Compound	Space group	Case	Functional	Remark	Result
Si-I	-	N–vacancy pair (N<sub>Si</sub>–Vac<sub>Si</sub>), charge 0, spin 1/2, about Cs symmetry, nucleus: Si with 4 Si at 2.35 to 2.36 Å, 5.88 Å from the atom with the most spin	DFT-HSE06	the isotropic part lacks core polarization	²⁹Si isotropic hyperfine coupling constant -12.0 MHz; A<sub>dip</sub>(²⁹Si) (A∥ = A<sub>iso</sub> + 2A_dip) -1.74 MHz
amorphous SiO<sub>2</sub> surface bearing 4.1 OH per square nanometre	-	etch step (*O)3Si(OH) + HCl(g) → (*O)3SiCl + H2O(g) (HCl replacing OH), four-coordinate silicon site, initial bond distances to oxygen 1.60, 1.63, 1.64 and 1.64 Å, 1.45 nm² cell	transition-state theory on r²SCAN+rVV10	this method missed its lab check on barriers; one patch of a glass that a learned potential made; one site of one small amorphous model; the surface is metastable, as it has a lower form	log10 of the rate per vacant site in s⁻¹ for barrier crossing from the gas phase, 1 Torr and 25 °C -11.6; log10 of the rate per vacant site in s⁻¹ for barrier crossing from the gas phase, 1 Torr and 250 °C -5.7; log10 of the rate per vacant site in s⁻¹ for barrier crossing from the gas phase, 1 Torr and 600 °C -2.5; log10 of the surface reaction rate constant in s⁻¹ at 25 °C, from the adsorbed state -7.7; log10 of the surface reaction rate constant in s⁻¹ at 250 °C, from the adsorbed state 0.7; log10 of the surface reaction rate constant in s⁻¹ at 600 °C, from the adsorbed state 5.2
(-201) twin boundary in monoclinic ZrO<sub>2</sub>	-	-	DFT-PBEsol	not checked against measurements	interfacial energy of the grain boundary 1.403 J m⁻²
AlN (wurtzite), Sc content 25% of cation sites	-	(0001) film, in-plane biaxial strain 0%, a single quasi-random Al<sub>36</sub>Sc<sub>12</sub>N<sub>48</sub> configuration	r²SCAN+rVV10	-	density 3.366 g/cm³; ω<sub>eff</sub>,⊥ of the polar phonons (⊥ c) 628 cm⁻¹; ω<sub>eff</sub>,∥ of the polar phonons (∥ c) 519 cm⁻¹
clean (111) facet of Cu	-	full inhibitor layer of butylamine (bound by BuNH2 → C4H10N* + ½ H2), 1.48 nm² supercell, coverage of 6.1 molecules/nm²	optB88-vdW//r²SCAN+rVV10	r2SCAN+rVV10 missed its lab check on layers' densities and losses; the full layer is unfavourable at 200 °C and 100 Pa	mean reaction energy per molecule -0.30 eV; reaction energy for returning the most weakly bound molecule to the layer -0.59 eV
a-In–Ga–Zn–O with cation ratio In:Ga:Zn = 2:1:3	-	O atom (bonded to 1 Ga and 2 Zn; 2.69 Å from the defect) at an O vacancy holding one H (charge -1; as H on metal; the missing O was bonded to 1 In, 1 Ga and 2 Zn; nearest metals In at 1.9 Å, Ga at 1.9 Å, Zn at 2.4 Å, Zn at 2.4 Å and Zn at 3.4 Å)	DFT-r2SCAN	not checked against measurements; a learned potential made the glass; it may ionize in a larger cell; metals trap two of the electrons, and in HSE06 such forms are almost never as stable as charge +1; without the cell's charged background, about 0.2 eV higher per unit of positive charge; with the core hole its sign may differ	initial-state contribution to the O 1s binding energy shift from the average over O atoms in the defect-free film 0.21 eV; initial-state chemical shift of the O 1s XPS binding energy from the same atom's defect-free value -0.15 eV
decomposition of MoNF<sub>5</sub>* to MoF<sub>5</sub>* + N* on the Mo/N-terminated (001) surface of β-Mo<sub>2</sub>N	-	-	harmonic transition-state theory on rev-vdW-DF2	this method missed its lab check on barriers	log10 k<sub>fwd</sub> (s⁻¹) at 200 °C 6.0; log10 k<sub>fwd</sub> (s⁻¹) at 300 °C 7.1; log10 k<sub>fwd</sub> (s⁻¹) at 400 °C 7.9; common logarithm of the rate constant of the back reaction in s⁻¹ per site, at 300 °C and unit coverages -5.3
the reaction AlCpCl* → Al(Cp)* + Cl* on Al-terminated Al3Ta(110)	-	-	optB88-vdW//rev-vdW-DF2	the same calculation in rev-vdW-DF2 missed its lab check; the top lies below the separated reactants or products	barrier height from the adsorbed reactant to the transition state 0.31 eV
rutile TiO<sub>2</sub> supercell (8 formula units) with 1 Ge substituting for Ti	-	C2/m phase, (110) film, biaxial strain of -2%	r²SCAN+rVV10	not checked against measurements; for one orientation of the dopants	strain energy E<sub>strain</sub> relative to the zero-stress cell 48.7 meV per formula unit; average in-plane normal stress (positive in tension) -13.0 GPa
bilayer-stepped 4H-SiC(0001), otherwise H-saturated	-	reaction SiH2Cl2(g) → SiHCl2* + H* (dissociative adsorption; SiHCl2 goes to the C atom and H to the Si atom) at an atom of a step's edge and a top atom bonded to it (bare C and bare Si), 2.62 nm² surface cell	rev-vdW-DF2//r²SCAN+rVV10	not checked against measurements	ΔE<sub>ads</sub> before reaction (negative if bound) -0.61 eV; energy change on going from the separated reactants to the product -2.49 eV
antipolar o-Hf<sub>0.5</sub>Zr<sub>0.5</sub>O<sub>2</sub> (Pbca) doped with 3.12 cat.% Al and with F on 1.56% of the anion sites	-	cell and ions relaxed to zero stress, single Zr<sub>16</sub>Hf<sub>15</sub>AlO<sub>63</sub>F SQS cell	HSE06 on r²SCAN+rVV10 geometries	not checked against measurements	highest occupied level relative to that of the polar Pca2_1 phase, aligned at the anions -0.07 eV; conduction-band-minimum shift from the polar Pca21 phase's value, anion-aligned -0.23 eV
gaseous AuF2	-	name: gold difluoride	ωB97M-V//ωB97X-D3(BJ)	not checked against measurements; includes a large, rough spin-orbit shift	adiabatic electron affinity 4.23 eV
F atom adsorbed on the clean Mo(110) surface	-	θ = 0.89 nm⁻²	vdW-DF2	-	shortest bond length between an F atom of the adsorbate and an Mo atom of the surface 2.18 Å
ZnInGaO<sub>4</sub>	No. 160	Li dopant on a Zn site (Li<sub>Zn</sub>), ordered cell, q = -1, no phonon-electron scattering, n<sub>def</sub> = 1e20 cm⁻³, isotropic average	r²SCAN + T-matrix and Boltzmann transport	this method missed its lab check on dopants that give free carriers; the defect's scattering is probably a little low; the real, disordered material conducts heat much less well	lattice thermal conductivity at 300 K with defect scattering from force-constant changes only 22.8 W/(m K)
non-crystalline Ga<sub>2</sub>O<sub>3</sub>	-	O atom (bonded to 3 Ga at 1.87 to 2.15 Å), sample 2, generated by quenching, no defect introduced	r²SCAN with semicore states	such values missed their lab check; a learned potential made the glass	¹⁷O NMR quadrupolar coupling parameter C_Q 5.02 MHz
ZnO (P63mc) with Sb on 1.39% of the Zn sites (5.9×10²⁰ cm⁻³)	-	periodic array of neutral dopants, at the undoped r2SCAN lattice, site symmetry 3m, no spin-orbit coupling	DFT-r2SCAN	the same calculation in HSE06 missed its lab check; another form is close in energy, and other methods may prefer it	E<sub>F</sub> − E<sub>VBM</sub> 2.192 eV; blue shift of the absorption edge 1.047 eV; conduction-electron optical mass m<sub>opt</sub> 0.427 m_0; bare free-carrier plasmon energy 1.38 eV
a-In–Ga–Zn–O with cation ratio In:Ga:Zn = 1:2:1	-	O atom (bonded to 1 In, 1 Ga and 1 Zn; 3.36 Å from the defect) at interstitial H (charge -1; as a hydroxyl; nearest metals In at 2.5 Å, In at 2.6 Å, In at 2.6 Å, Ga at 2.9 Å and In at 3.0 Å)	LAK on r²SCAN geometries	such values missed their lab check; a learned potential made the glass; it may ionize in a larger cell; metals trap two of the electrons, and in HSE06 such forms are almost never as stable as charge +1; includes a lasting rearrangement of the glass	¹⁷O NMR quadrupolar coupling parameter C_Q 5.65 MHz
CF<sub>2</sub>⁻ + CHF channel of dissociative attachment to C<sub>2</sub>HF<sub>3</sub> in the gas phase	-	parent molecule: trifluoroethylene	ωB97M-V//ωB97X-D3(BJ)	not checked against measurements	E<sub>th</sub> (thermochemical, 0 K) 4.37 eV
uncovered (10-10) face of ruthenium	-	surface Ru atom (bonded to 12 Ru; 2.2 Å below the surface's top heavy atom; one of 8 alike)	r²SCAN+rVV10	-	shortest Ru–Ru bond length 2.59 Å; d<sub>max</sub>(Ru–Ru) 2.72 Å
bare TiN(100) surface	-	reaction Ru(chd)(CO)3 → C9H7O3Ru* + H* (by C-H scission, on the surface's metal atoms; Ru(chd)(CO)3 = tricarbonyl(1,3-cyclohexadiene)ruthenium) at a full inhibitor layer of acetylacetone (enol) (bound by Hacac → C5H7O2* + ½ H2; 3.4 per nm²), 1.78 nm² supercell	optB88-vdW//r²SCAN+rVV10	not checked against measurements; from a constrained structure, not a true saddle	saddle-point energy relative to the isolated reactants 4.61 eV; transition-state destabilization by the inhibitor (positive if raised), inhibited minus uninhibited surface at their respective best sites 4.78 eV
gaseous Zr(tBu)Cl3	-	name: (tert-butyl)trichlorozirconium	PBE0-D3(BJ)//ωB97X-D3(BJ)	not checked against measurements	first vertical ionization energy 8.74 eV; IE_ad 7.97 eV; vertical first electron affinity 0.64 eV; adiabatic electron affinity 1.14 eV; anion vertical detachment energy 1.68 eV
substrate-free HfO<sub>2</sub> film 6 cation layers thick, cut parallel to the (100) plane of the antipolar Pbca crystal	-	hkl in the 10.0 × 5.2 × 5.0 Å cell setting, NH-for-O substitution at 1 per 26 Å² on each face	one-shot HSE06 on r²SCAN+rVV10 orbitals and geometries	this method missed its lab check; sensitive to the arrangement of H; the k-mesh can miss a band edge	E<sub>vac</sub> − E<sub>VBM</sub>(bulk) averaged over both surfaces 7.88 eV
0.463 at.% C-substituted Si (Fd-3m, impurity density 2.3×10²⁰ cm⁻³)	-	neutral dopants in a periodic supercell, undoped r2SCAN lattice parameters, without SOC	LAK on r²SCAN geometries	not checked against measurements	number of free carriers per dopant atom in the host bands 0.00
gas-phase reaction TeH(hmds) → Te + SiMe3(NHSiMe3)	-	hmds: bis(trimethylsilyl)amido	ωB97M(2)//PBE0-D3(BJ)	not checked against measurements; the products need a change of spin	enthalpy of activation, ΔH‡, at T = 298 K for one step 139.5 kJ/mol
fluorinated hexagonal wurtzite (P6_3mc) ZnO(10-10) with 11.9 F/nm²	-	reaction Zn(PMe3)* + 2 F* → Zn vacancy + ZnF2(PMe3)(g) at a top Zn atom (originally bonded to 4 F and 1 O), 1.34 nm² surface cell	HSE06-D3(BJ)//r²SCAN+rVV10	not checked against measurements; a state may be metastable; the surface is metastable, as it has a lower form	etch product desorption energy 2.81 eV
gas-phase ion-pair formation e⁻ + Ru(CO)3(CNMe) → Ru(CO)2(CNMe)⁻ + CO⁺ + e⁻	-	CNMe: methyl isocyanide	B2GP-PLYP-D3(BJ)//ωB97X-D3(BJ)	not checked against measurements	E<sub>th</sub> (thermochemical, 0 K) 14.60 eV
TS(WOF₄ + H₂O → W(OH)₂F₄, gas-phase addition)	-	on the singlet potential energy surface	ωB97X-V	-	unsigned imaginary frequency ν<sub>i</sub> 1469 cm⁻¹; net charge of the first reactant fragment from Hirshfeld population analysis -0.10 e
the gas-phase ligand exchange SiCl(CH3)3 + Zn(C2H5)2 → Si(CH2CH3)(CH3)3 + Zn(C2H5)Cl	-	-	transition-state theory with Eckart tunneling on PW6B95-D3(BJ)//ωB97X-D3(BJ)	not checked against measurements	base-10 logarithm of the limiting high-pressure rate constant k<sub>∞</sub> in cm³ molecule⁻¹ s⁻¹ at 100 °C -33.2; base-10 logarithm of the limiting high-pressure rate constant k<sub>∞</sub> in cm³ molecule⁻¹ s⁻¹ at 200 °C -29.6; base-10 logarithm of the limiting high-pressure rate constant k<sub>∞</sub> in cm³ molecule⁻¹ s⁻¹ at 300 °C -27.2; base-10 logarithm of the limiting high-pressure rate constant k<sub>∞</sub> in cm³ molecule⁻¹ s⁻¹ at 400 °C -25.5
adsorbed Zn monomer on clean θ-TaN(0001) (Ta-terminated)	-	-	r²SCAN+rVV10	this method missed its lab check on barriers; the slab's magnetism may be an artefact	lowest hopping diffusion barrier 0.259 eV
5-layer stack of WS2 in AbA CaC AcA CaC AcA stacking	-	atomic planes listed from the bottom, A/B/C for anions and a/b/c for cations	rev-vdW-DF2 with spin-orbit coupling	not checked against measurements	E<sub>VBM</sub>(Γ) − E<sub>vac</sub> (top side) -5.361 eV; VBM weight on layer 1 from the bottom 9 %; VBM weight on layer 2 from the bottom 30 %; VBM weight on layer 3 from the bottom 35 %; VBM weight on layer 4 from the bottom 22 %; VBM weight on layer 5 from the bottom 4 %
AlN	No. 186	N primary knock-on atom (PKA), wurtzite, PKA bonded to 4 Al, 192-atom supercell at 0 K, recoil direction [-0.79 -0.21 1 -0.34], 40° from the direction to a bonded neighbor, impact parameter 1.2 Å with the Al atom 1.5 Å ahead, single trajectory at a PKA energy of 29.7 eV	PBEsol on r²SCAN geometries	not checked against measurements	max. PE over trajectory frames (perfect lattice taken as zero) 21.84 eV
gas-phase dissociative electron attachment e⁻ + Zr(OEt)2 → Zr(OEt) + OEt⁻	-	-	r²SCAN-D4//ωB97X-D3(BJ)	not checked against measurements; a ground state's spin is unsure	E<sub>th</sub> (thermochemical, 0 K) 3.35 eV